Computed values

Calculations on a neutral lanthanum monovacancy in rhombohedral CoLaO3 (40-site supercell, all Δμ = 0 relative to the elemental phases) with DFT (PBEsol) yield a formation enthalpy of 8.76 eV.